Formula; Symmetry; Case; Method; Remark; Result
Ni3Fe; Pmmn; +1.5% shear strain between [100] and [001]; MACE-MPA-0 (machine-learned potential); -; "strain energy per atom 0.593 meV per atom; shearing stress (τ) 1.134 GPa"
VTa₃O₁₀; #6; -2% axial strain in the [100] direction; PBE; -; "strain energy per atom 4.912 meV per atom; stress along the uniaxial loading direction (positive for tension) -6.607 GPa"
xenotime YPO4; I41/amd; +6.75% shear strain between [100] and [001]; PET-MAD-S 1.6 (machine-learned potential); -; "strain energy per atom 12.98 meV per atom; shearing stress (τ) 5.125 GPa"
Sn₂Mo; #180; -0.8% biaxial strain parallel to (0001); PBEsol; -; "strain energy per atom 2.039 meV per atom; mean in-plane normal stress in the tension-positive convention -2.178 GPa"
SiGe₅N₈; #6; +1.5% [001] uniaxial strain, lateral dimensions fixed; r²SCAN+D3(BJ)-ATM; -; "strain energy per atom 2.799 meV per atom; stress along the uniaxial loading direction (positive for tension) 4.995 GPa"
hcp Au; P63/mmc; -1.6% biaxial strain in the (11-20) plane; PBE; doubtful; strain energy per atom 0.913 meV per atom
ZnCd₂Te₃; #44; -3% biaxial strain parallel to (010); r2SCAN; -; "strain energy per atom 14.41 meV per atom; mean in-plane normal stress in the tension-positive convention -2.280 GPa"
Ti₃ZrO₈; #115; -2.4% biaxial strain parallel to (001); rigid-ion Morse (force field); -; "strain energy per atom 15.62 meV per atom; mean in-plane normal stress in the tension-positive convention -8.580 GPa"
quartz (silicon dioxide); #154; +1.2% biaxial strain parallel to (101̄0); vdW-DF-cx; -; "strain energy per atom 1.147 meV per atom; mean in-plane normal stress in the tension-positive convention 1.398 GPa"
Ta₂HfV₂C₅; #71; +0.8% biaxial strain parallel to (010); PET-OMat-S (machine-learned potential); -; "strain energy per atom 2.650 meV per atom; mean in-plane normal stress in the tension-positive convention 4.846 GPa"
NbTiZrN₃; #44; +0.8% biaxial strain parallel to (001); MACE-MPA-0 (machine-learned potential); -; "strain energy per atom 1.677 meV per atom; mean in-plane normal stress in the tension-positive convention 3.038 GPa"
TiLa₂CaO₆; #14; -1.5% axial strain in the [010] direction; MACE-MPA-0 (machine-learned potential); -; "strain energy per atom 1.434 meV per atom; stress along the uniaxial loading direction (positive for tension) -2.196 GPa"
alpha-lithium nitride; -; +0.5% axial strain in the [0001] direction; PBEsol; -; "strain energy per atom 0.034 meV per atom; stress along the uniaxial loading direction (positive for tension) 0.719 GPa"
MgGeO3; R32; -1.2% biaxial strain in the (0001) plane; SevenNet-l3i5 (machine-learned potential); -; "strain energy per atom 3.467 meV per atom; mean in-plane normal stress in the tension-positive convention -4.689 GPa"
Zn₂CdS₃; #156; -1.2% biaxial strain parallel to (0001); Stillinger-Weber (force field); -; "strain energy per atom 2.753 meV per atom; mean in-plane normal stress in the tension-positive convention -1.668 GPa"
TaRu3; Pm-3m; +1% uniaxial strain along [110]; PET-OMat-S (machine-learned potential); -; "strain energy per atom 1.359 meV per atom; stress along the uniaxial loading direction (positive for tension) 2.896 GPa"
rutile germanium oxide; #136; +2% [100] uniaxial strain, lateral dimensions fixed; rigid-ion Morse (force field); -; "strain energy per atom 4.893 meV per atom; stress along the uniaxial loading direction (positive for tension) 8.153 GPa"
CuNi₂; #139; -1% biaxial strain parallel to (001); MEAM (force field); -; "strain energy per atom 1.458 meV per atom; mean in-plane normal stress in the tension-positive convention -2.127 GPa"
AlB2-type vanadium diboride; #191; +1.6% axial strain in the [11̄00] direction; PET-OMat-S (machine-learned potential); -; "strain energy per atom 3.771 meV per atom; stress along the uniaxial loading direction (positive for tension) 9.480 GPa"
AlGa₃O₆; #8; -1.5% axial strain in the [001] direction; PBEsol; -; "strain energy per atom 1.779 meV per atom; stress along the uniaxial loading direction (positive for tension) -3.481 GPa"
HfZrTi2O8; P-4m2; -1.6% biaxial strain in the (110) plane; AM05; -; "strain energy per atom 3.695 meV per atom; mean in-plane normal stress in the tension-positive convention -2.918 GPa"
Zr2Br3Cl5; P1; -1% biaxial strain in the (001) plane; LDA; -; "strain energy per atom 0.588 meV per atom; mean in-plane normal stress in the tension-positive convention -0.365 GPa"
ScAlO3; R32; -1% biaxial strain in the (0001) plane; PET-OMAD-S+D3(BJ) (machine-learned potential); -; "strain energy per atom 2.648 meV per atom; mean in-plane normal stress in the tension-positive convention -4.337 GPa"
WSSe; #8; +1.5% axial strain in the [010] direction; PET-OMAD-S+D3(BJ) (machine-learned potential); -; "strain energy per atom 2.506 meV per atom; stress along the uniaxial loading direction (positive for tension) 3.098 GPa"
Lu₂Y₂La₂O₉; #156; -2.4% axial strain in the [0001] direction; r2SCAN; -; "strain energy per atom 2.900 meV per atom; stress along the uniaxial loading direction (positive for tension) -2.695 GPa"
MgGeN2; P3m1; -0.8% biaxial strain in the (0001) plane; PET-MAD-S 1.6 (machine-learned potential); -; "strain energy per atom 1.624 meV per atom; mean in-plane normal stress in the tension-positive convention -2.760 GPa"
LaBa₂SbO₆; #148; -1% biaxial strain parallel to (0001); LDA; -; "strain energy per atom 2.278 meV per atom; mean in-plane normal stress in the tension-positive convention -2.170 GPa"
WO₃ (tungstic oxide); #221; -0.75% biaxial strain parallel to (110); rVV10; -; "strain energy per atom 2.516 meV per atom; mean in-plane normal stress in the tension-positive convention -3.243 GPa"
InP (indium(III) phosphide); -; -1% biaxial strain parallel to (001); LDA; -; "strain energy per atom 1.466 meV per atom; mean in-plane normal stress in the tension-positive convention -0.950 GPa"
GeSe (germanium monoselenide); -; isolated sheet, under an in-plane biaxial strain of +1.6%; PBEsol; -; "strain energy per atom 4.006 meV per atom; mean in-plane stress (σxx + σyy)/2 (negative in compression) 1.018 N/m"
In₂PAs; #115; +6.75% [001]/[100] shear strain; SevenNet-l3i5+D3(BJ) (machine-learned potential); -; "strain energy per atom 13.06 meV per atom; shearing stress (τ) 2.309 GPa"
TaMo; Pm-3m; +5.4% shear strain between [001] and [110]; PBE; doubtful; strain energy per atom 9.831 meV per atom